With DD-RSH-CAM, we obtain for Nb-site Zr in B-Nb₂O₅ in C2/c (remark: less sure for a partly filled d or f shell; this method missed its lab check) a (0/-1) level relative to the valence band maximum of 1.71 eV and a (0/-1) level's depth below the conduction band minimum of 3.25 eV.

Calculations on F on O's site next to a vacancy of O in HfZrO4 in Pc (an ordered alloy, in its lowest form at each charge) with DD-r2SCAN (remark: not checked against measurements) yield a (+1/0) level relative to the valence band maximum of 5.35 eV, a pressure dependence of the (+1/0) level above EV, d(ET − EV)/dP of 9 meV/GPa and a d(EC − ET)/dp, +1/0 level of 5 meV/GPa.

With r2SCAN+rVV10 with spin–orbit coupling, we obtain for V_Se in free-standing single-layer GeSe, puckered structure (remark: such values missed their lab check) a (+1/0) level relative to the valence band maximum of -0.11 eV, a (+1/0) level's depth below the conduction band minimum of 1.68 eV, an ε(+1/0) − E_vac of -5.08 eV, a (0/-1) level relative to the valence band maximum of 1.07 eV, a (0/-1) level's depth below the conduction band minimum of 0.50 eV and an ε(0/-1) − E_vac of -3.90 eV.

Calculations on adjacent S vacancies on opposite sides of the layer in free-standing monolayer 1T-SnS₂ with rev-vdW-DF2 (remark: such values missed their lab check) yield a (+2/+1) level relative to the valence band maximum of 0.03 eV, a (+2/+1) level's depth below the conduction band minimum of 1.46 eV, an ε(+2/+1) − E_vac of -6.92 eV, a (+1/0) level relative to the valence band maximum of 0.61 eV, a (+1/0) level's depth below the conduction band minimum of 0.88 eV and an ε(+1/0) − E_vac of -6.34 eV.